- non-centrosymmetric Pca2_1 polymorph of bulk ZrO2, equilibrium lattice at zero stress: PBEsol on r2SCAN+rVV10 geometries (remark: not checked against measurements) optical permittivity normal to (111) 5.53